According to DFT (PBE), the (010) surface of BaSr4O5 (space group Immm) (10.4 Å film) has a calculated E_gap of 2.3 eV. According to PW91, SnGeCSiO8 (space group Imm2) has an average electron effective mass of 0.37 m_0. According to DFT (PBEsol), Al1 Au1 Fe1 Mn1 (space group F-43m) has a unit cell dimension a of 5.993 angstrom. According to SevenNet-0 (machine-learned potential), ordered ZnTe0.25Se0.75 (space group P-43m) has a G_Hill of 18.27 GPa, an E_VRH of 49.23 GPa, a highest Γ-point phonon frequency of the simulation cell of 178.6 cm⁻¹ and a mixing enthalpy with respect to F-43m ZnTe and F-43m ZnSe of 15.86 meV per atom. At the DFT-LDA level, a (110) slab of hieratite (potassium silicofluoride) (8.6 Å film) (remark: doubtful: it includes the strain energy of another functional's geometry) shows a surface formation energy of 0.4 J m⁻². According to DFT (PBE), a (100) slab of Ruddlesden–Popper cesium tetrachlorocadmate (space group I4/mmm) (10.8 Å film) has a surface formation energy of 0.1 J m⁻². According to rev-vdW-DF2, a two-dimensional structure of α-germanium monosulfide (2 layers) has a cleavage energy of 0.5 J m⁻². According to DFT-LDA, a (11-20) slab of Ni1 Sb2 Sn1 (space group R3m) (8.3 Å film) has a mean nearest-neighbor separation of 2.535 angstrom, a film thickness t from the outermost nuclear positions of 7.749 angstrom and a minimum atomic pair distance r_min of 2.480 angstrom. At the DFT-LDA level, ordered Zr0.25Ti0.75O2 (space group Pm) shows a calculated E_gap of 3.0 eV. According to PET-OMat-S (machine-learned potential), Bi substituting for Se (Bi(Se)) in S3 Se1 V1 W1 (space group P3m1) (1 in 4) (remark: doubtful: it includes the strain energy of another functional's geometry) has a substitution energy E_sub of 2.0 eV. At the DFT (r2SCAN) level, ordered Sn0.25Si0.75O2 (space group C2) shows a bulk modulus B of 13 GPa. At the HSE06@PBE level, a two-dimensional structure of Ge1 Sb2 Se1 Te3 (space group Cm) (1 layer) shows a calculated minimum direct band gap of 0.766 eV. According to revPBE+D3(BJ), the (111) surface of LuIn3 (space group Pm-3m) (7.8 Å film) (remark: doubtful) has a DOS within ~0.2 eV of EF of 0.557 states/eV per atom. According to DFT (r2SCAN), MgCdSn2O6 (space group R3) has a mean atomic volume of 12 A^3/atom. At the DFT (PBEsol) level, a (100) slab of O4 Ti1 W1 (space group Imm2) (6.0 Å film) shows an E_vac − E_VBM of 4.0 eV. According to DFT (PBEsol), a (11-20) slab of Ge1 S1 Se1 Sn1 (space group R3m) (6.0 Å film) has a surface formation energy of 0.4 J m⁻². At the B3LYP level, the (001) surface of YSc2N3 (space group Cmcm) (11.7 Å film) shows a calculated minimum direct band gap of 1.586 eV. At the rev-vdW-DF2 level, Ru substituting for Ti (RuTi) in β-titanium(III) chloride (1 in 6) shows a unit cell dimension a of 6.151 angstrom, a unit-cell parameter c of 5.673 angstrom, an average distance from the dopant site to its 6 nearest neighbors of 2.381 angstrom and a volumetric strain based on volume per atom of -0.516 %. At the SevenNet-0 (machine-learned potential) level, a (11-20) slab of ordered Hf0.5Ti0.5N (space group P-6m2) (9.1 Å film) shows a surface formation energy of 2.2 J m⁻². At the DFT (PBE) level, P substituting for Se (next to 3 W) in WMoSe2Te2 (space group P3m1) (12.5% P) (remark: doubtful: the moment doesn't fit the electron count, so bands are partly filled on this k-mesh) shows a cell spin magnetic moment of 0.556 μB and a maximum site-projected spin moment of 0.061 μB. At the PET-OMat-S (machine-learned potential) level, a neutral Ge antisite on the Si site (GeSi) (4-fold site) in C1 Ge1 Si2 (space group R3m) (under +0.5% of biaxial strain in the (0001) plane (on the ordered crystal's own axes), 28-atom cell, from the pure elements) shows a defect formation enthalpy ΔHf of 0.5 eV. According to PET-MAD-S 1.6 (machine-learned potential), B substituting for Al (BAl) in Al2 Cu1 (space group Immm) (1 in 18) (remark: doubtful: it relaxed to a cell whose proportions differ from the given one's by over 8%) has a substitution energy E_sub of 1.5 eV. According to DFT-LDA, a sheet of In2TeSe (space group P63mc) (2 layers) (remark: doubtful) has an E_vac − E_VBM of 5.3 eV. According to rev-vdW-DF2, Hg substituting for Ga in beta-GaS (space group P63/mmc) (6.25% Hg) (remark: doubtful: the moment doesn't fit the electron count, so bands are partly filled on this k-mesh) has a cell spin magnetic moment of 0.555 μB and a maximum site-projected spin moment of 0.032 μB. According to DFT (PBEsol), Nb1 O10 V3 (space group Pm) (remark: doubtful: it relaxed to a cell whose proportions differ from the given one's by over 8%) has a mean atomic volume of 15 A^3/atom. According to DFT-LDA, B2 cobalt aluminide has a DOS within ~0.2 eV of EF of 0.384 states/eV per atom. At the DFT (PBE) level, Ga1 In1 O3 (space group R3c) shows a ΔEf of -1.7 eV atom⁻¹. At the SevenNet-0 (machine-learned potential) level, Ge1 Mo1 S8 Y2 (space group I-4m2) shows a ΔEf of -0.9 eV atom⁻¹. At the rigid-ion Morse (force field) level, ordered Sn0.5Si0.5O2 (space group C2) shows a bulk modulus B of 47 GPa. According to rev-vdW-DF2, Pb substituting for In (PbIn) (next to 1 In and 3 Te) in Ga2 In2 S1 Te3 (space group P3m1) (1 in 8) (remark: doubtful: the moment doesn't fit the electron count, so bands are partly filled on this k-mesh) has a cell spin magnetic moment of 0.557 μB and a maximum site-projected spin moment of 0.100 μB. According to DFT (PBE), Si substituting for P (SiP) in Al1 In1 P1 Sb1 (space group R3m) (1 in 7) has a unit cell dimension a of 4.309 angstrom, a unit-cell parameter c of 21.14 angstrom, an average distance from the dopant site to its 4 nearest neighbors of 2.551 angstrom and a volumetric strain based on volume per atom of 0.517 %. According to hybrid DFT (HSE06), a two-dimensional structure of Sb2 Se1 Te2 (space group R3m) (3 layers) (remark: doubtful) has a CBM depth below vacuum of 5.3 eV.